DFT results

Rb<sub>2</sub>SnCl<sub>2</sub>F<sub>2</sub> (space group I4/mmm)
functional: r2SCAN+rVV10
cell volume per atom: 25.9 A^3/atom